compound	symmetry	method	result
Ge₄Hf₂Ni₄Sc	Immm	r2SCAN	4s orbital population per Ge atom (occupied states) 1.4; centre of gravity of the occupied Ge 4s states with respect to the Fermi energy -9.56 eV; 4p orbital population per Ge atom (occupied states) 3.2; centre of gravity of the occupied Ge 4p states with respect to the Fermi energy -3.72 eV
CeCl₆KRb	P3̄1c	r2SCAN+rVV10	4p orbital population per Rb atom (occupied states) 6.0; centroid of the occupied Rb 4p PDOS (E_VBM = 0) -8.15 eV; 3p orbital population per K atom (occupied states) 6.0; centroid of the occupied K 3p PDOS (E_VBM = 0) -10.87 eV; 5d orbital population per Ce atom (occupied states) 2.0; 4f orbital population per Ce atom (occupied states) 1.0
KCr3(SO4)2(OH)6	R-3m	r2SCAN+U	3p orbital population per K atom (occupied states) 6.0; centroid of the occupied K 3p PDOS (E_VBM = 0) -11.67 eV; 3d orbital population per Cr atom (occupied states) 4.0; centroid of the occupied Cr 3d PDOS (E_VBM = 0) -2.49 eV; 1s orbital population per H atom (occupied states) 0.3; centroid of the occupied H 1s PDOS (E_VBM = 0) -6.75 eV
Nd8CoGa3	P63mc	r2SCAN	4p orbital population per Ga atom (occupied states) 2.3; centre of gravity of the occupied Ga 4p states with respect to the Fermi energy -1.56 eV
CuMn₃Pd₄	Fmmm	r2SCAN	3d orbital population per Mn atom (occupied states) 5.4; centre of gravity of the occupied Mn 3d states with respect to the Fermi energy -3.26 eV; 4d orbital population per Pd atom (occupied states) 9.4; centre of gravity of the occupied Pd 4d states with respect to the Fermi energy -3.11 eV; 3d orbital population per Cu atom (occupied states) 9.8; centre of gravity of the occupied Cu 3d states with respect to the Fermi energy -2.29 eV
BiSb₃Se₂Y₆	C2/m	r2SCAN+rVV10	5s orbital population per Sb atom (occupied states) 1.5; centre of gravity of the occupied Sb 5s states with respect to the Fermi energy -9.85 eV; 5p orbital population per Sb atom (occupied states) 3.9; centre of gravity of the occupied Sb 5p states with respect to the Fermi energy -2.94 eV; 4p orbital population per Se atom (occupied states) 4.7; centre of gravity of the occupied Se 4p states with respect to the Fermi energy -4.88 eV
Cr2MnFeAl2	P4mm	r2SCAN	3d orbital population per Cr atom (occupied states) 5.1; centre of gravity of the occupied Cr 3d states with respect to the Fermi energy -2.28 eV; 3d orbital population per Mn atom (occupied states) 5.6; centre of gravity of the occupied Mn 3d states with respect to the Fermi energy -3.07 eV; 3d orbital population per Fe atom (occupied states) 6.9; centre of gravity of the occupied Fe 3d states with respect to the Fermi energy -2.28 eV
Rb2Re3Se6	C2/c	r2SCAN+rVV10	4p orbital population per Rb atom (occupied states) 6.0; centroid of the occupied Rb 4p PDOS (E_VBM = 0) -11.41 eV; 5d orbital population per Re atom (occupied states) 5.6; centroid of the occupied Re 5d PDOS (E_VBM = 0) -3.38 eV; 4p orbital population per Se atom (occupied states) 4.5; centroid of the occupied Se 4p PDOS (E_VBM = 0) -3.09 eV
O₆RaSnTe	P312	r2SCAN	5s orbital population per Sn atom (occupied states) 0.7; centroid of the occupied Sn 5s PDOS (E_VBM = 0) -5.86 eV; 5p orbital population per Sn atom (occupied states) 0.9; centroid of the occupied Sn 5p PDOS (E_VBM = 0) -3.35 eV; 5s orbital population per Te atom (occupied states) 0.7; centroid of the occupied Te 5s PDOS (E_VBM = 0) -8.97 eV
As₄La₂Pd₃Rh	P4̄m2	r2SCAN	4d orbital population per Pd atom (occupied states) 9.2; centre of gravity of the occupied Pd 4d states with respect to the Fermi energy -3.81 eV; 4s orbital population per As atom (occupied states) 1.6; centre of gravity of the occupied As 4s states with respect to the Fermi energy -11.59 eV; 4p orbital population per As atom (occupied states) 3.5; centre of gravity of the occupied As 4p states with respect to the Fermi energy -3.96 eV
CaGa₄Zn	Cmcm	r2SCAN	3d orbital population per Zn atom (occupied states) 9.9; centre of gravity of the occupied Zn 3d states with respect to the Fermi energy -8.07 eV; 4s orbital population per Ga atom (occupied states) 1.3; centre of gravity of the occupied Ga 4s states with respect to the Fermi energy -6.01 eV; 4p orbital population per Ga atom (occupied states) 2.3; centre of gravity of the occupied Ga 4p states with respect to the Fermi energy -3.61 eV
Ni₃Sc₂Si₄	Cmce	r2SCAN	3d orbital population per Sc atom (occupied states) 2.1; centre of gravity of the occupied Sc 3d states with respect to the Fermi energy -2.45 eV; 3d orbital population per Ni atom (occupied states) 8.9; centre of gravity of the occupied Ni 3d states with respect to the Fermi energy -2.72 eV; 3p orbital population per Si atom (occupied states) 3.0; centre of gravity of the occupied Si 3p states with respect to the Fermi energy -4.16 eV
In₅La₃Ni	P6̄2m	r2SCAN	5d orbital population per La atom (occupied states) 2.2; centre of gravity of the occupied La 5d states with respect to the Fermi energy -1.83 eV; 4f orbital population per La atom (occupied states) 0.1; centre of gravity of the occupied La 4f states with respect to the Fermi energy -1.32 eV; 3d orbital population per Ni atom (occupied states) 8.8; centre of gravity of the occupied Ni 3d states with respect to the Fermi energy -1.71 eV
Bi₂LiO₆Tl	R3	r2SCAN	6s orbital population per Tl atom (occupied states) 0.8; centroid of the occupied Tl 6s PDOS (E_VBM = 0) -6.12 eV; 6p orbital population per Tl atom (occupied states) 0.7; centroid of the occupied Tl 6p PDOS (E_VBM = 0) -3.66 eV; 6s orbital population per Bi atom (occupied states) 1.4; centroid of the occupied Bi 6s PDOS (E_VBM = 0) -8.79 eV
Y2NiPt3Ga2	P3m1	r2SCAN	4d orbital population per Y atom (occupied states) 2.0; centre of gravity of the occupied Y 4d states with respect to the Fermi energy -2.82 eV; 3d orbital population per Ni atom (occupied states) 8.9; centre of gravity of the occupied Ni 3d states with respect to the Fermi energy -1.48 eV; 5d orbital population per Pt atom (occupied states) 9.0; centre of gravity of the occupied Pt 5d states with respect to the Fermi energy -3.55 eV
Cl₅CsMgTl₂	Immm	r2SCAN+rVV10	5p orbital population per Cs atom (occupied states) 6.0; centroid of the occupied Cs 5p PDOS (E_VBM = 0) -6.71 eV; 6s orbital population per Tl atom (occupied states) 2.0; centroid of the occupied Tl 6s PDOS (E_VBM = 0) -3.13 eV; 6p orbital population per Tl atom (occupied states) 0.7; 3p orbital population per Cl atom (occupied states) 5.6
CsBi(SeO4)2	R-3	r2SCAN	5p orbital population per Cs atom (occupied states) 6.0; centroid of the occupied Cs 5p PDOS (E_VBM = 0) -5.54 eV; 6s orbital population per Bi atom (occupied states) 1.9; centroid of the occupied Bi 6s PDOS (E_VBM = 0) -7.75 eV; 6p orbital population per Bi atom (occupied states) 1.1; centroid of the occupied Bi 6p PDOS (E_VBM = 0) -4.40 eV
C19H10BrCl3O	P-1	r2SCAN+rVV10	4p orbital population per Br atom (occupied states) 5.0; centroid of the occupied Br 4p PDOS (E_VBM = 0) -2.66 eV; 3p orbital population per Cl atom (occupied states) 5.0; centroid of the occupied Cl 3p PDOS (E_VBM = 0) -3.57 eV
Ca2Ni2P	C2/c	r2SCAN	3d orbital population per Ni atom (occupied states) 9.0; centre of gravity of the occupied Ni 3d states with respect to the Fermi energy -2.00 eV; 3p orbital population per P atom (occupied states) 4.4; centre of gravity of the occupied P 3p states with respect to the Fermi energy -4.28 eV
AsPdS	P2₁3	r2SCAN	3p orbital population per S atom (occupied states) 4.5; centre of gravity of the occupied S 3p states with respect to the Fermi energy -4.26 eV
Ce₂S₆Tl₃Y	C2/m	r2SCAN+rVV10	6s orbital population per Tl atom (occupied states) 1.9; centroid of the occupied Tl 6s PDOS (E_VBM = 0) -5.35 eV; 6p orbital population per Tl atom (occupied states) 0.9; 5d orbital population per Ce atom (occupied states) 1.7; 4f orbital population per Ce atom (occupied states) 1.2; centroid of the occupied Ce 4f PDOS (E_VBM = 0) -0.34 eV
Al₃LuO₈Pb₂	Pn3̄m	r2SCAN	4f orbital population per Lu atom (occupied states) 14; centroid of the occupied Lu 4f PDOS (E_VBM = 0) -2.38 eV; 3p orbital population per Al atom (occupied states) 0.7; centroid of the occupied Al 3p PDOS (E_VBM = 0) -3.40 eV; 2p orbital population per O atom (occupied states) 5.1; centroid of the occupied O 2p PDOS (E_VBM = 0) -2.24 eV
Cl₆InNaTl₂	I4/m	r2SCAN+rVV10	3p orbital population per Cl atom (occupied states) 5.5; centroid of the occupied Cl 3p PDOS (E_VBM = 0) -1.38 eV
Bi₂O₅V	Ama2	r2SCAN+U	2p orbital population per O atom (occupied states) 4.9; centroid of the occupied O 2p PDOS (E_VBM = 0) -4.10 eV
Ca₄H₆O	P4₂/nmc	r2SCAN	2p orbital population per O atom (occupied states) 5.4; centroid of the occupied O 2p PDOS (E_VBM = 0) -1.36 eV; 1s orbital population per H atom (occupied states) 1.6; centroid of the occupied H 1s PDOS (E_VBM = 0) -1.23 eV
Ba2IrPdGe	P4/nmm	r2SCAN	4s orbital population per Ge atom (occupied states) 1.6; centre of gravity of the occupied Ge 4s states with respect to the Fermi energy -9.09 eV; 4p orbital population per Ge atom (occupied states) 3.2; centre of gravity of the occupied Ge 4p states with respect to the Fermi energy -3.47 eV
ErGa₄Ti₂	I4/mmm	r2SCAN	5d orbital population per Er atom (occupied states) 2.2; centre of gravity of the occupied Er 5d states with respect to the Fermi energy -2.35 eV; 3d orbital population per Ti atom (occupied states) 2.9; centre of gravity of the occupied Ti 3d states with respect to the Fermi energy -1.52 eV; 4s orbital population per Ga atom (occupied states) 1.1; centre of gravity of the occupied Ga 4s states with respect to the Fermi energy -6.81 eV
Y₂(CO₃)₂(C₂O₄)·2H₂O	Cmcm	r2SCAN+rVV10	4d orbital population per Y atom (occupied states) 1.1; centroid of the occupied Y 4d PDOS (E_VBM = 0) -3.45 eV; 1s orbital population per H atom (occupied states) 0.4; centroid of the occupied H 1s PDOS (E_VBM = 0) -6.94 eV; 2p orbital population per C atom (occupied states) 1.6; centroid of the occupied C 2p PDOS (E_VBM = 0) -5.72 eV
Al₃C₃Ho	P6₃/mmc	r2SCAN	5d orbital population per Ho atom (occupied states) 2.0; 3p orbital population per Al atom (occupied states) 1.5; 2p orbital population per C atom (occupied states) 3.8; centroid of the occupied C 2p PDOS (E_VBM = 0) -2.97 eV
HfTi6Sn4	R-3m	r2SCAN	5p orbital population per Sn atom (occupied states) 3.2; centre of gravity of the occupied Sn 5p states with respect to the Fermi energy -3.01 eV
AlCl₂CrO₂	Pmm2	r2SCAN+U+rVV10	3p orbital population per Cl atom (occupied states) 5.4; centroid of the occupied Cl 3p PDOS (E_VBM = 0) -2.91 eV
Fe₂Hf₃Ru	P4/mmm	r2SCAN	5d orbital population per Hf atom (occupied states) 3.0; centre of gravity of the occupied Hf 5d states with respect to the Fermi energy -2.48 eV; 3d orbital population per Fe atom (occupied states) 6.9; centre of gravity of the occupied Fe 3d states with respect to the Fermi energy -1.56 eV; 4d orbital population per Ru atom (occupied states) 7.4; centre of gravity of the occupied Ru 4d states with respect to the Fermi energy -2.70 eV